Simulation summary

* hydroxylated (-111) face of monoclinic-phase HfO2 with singly coordinated OH at 2.3 nm⁻² and bridging OH at 2.3 nm⁻², band of the bend of OH bonded to two Hf (the higher in wavenumber of 2 such; 2 modes per cell) at the reacting site before the step O-H* + SiCl4 → O-SiCl3* + HCl, simulation cell of 1.3 nm²: PBEsol (remark: not checked against measurements) infrared band strength per cell for out-of-plane polarisation 0.7 km/mol
* HfZrO4 (HZO) (Pc), point defect La_{Hf}, μ_tot(q = 0) = 1 μB, μ_tot(q = -1) = 0 μB: HISS (remark: the same atoms are lower as another defect; such values missed their lab check) vertical luminescence energy for conduction-band electron capture, initial defect charge 0 3.84 eV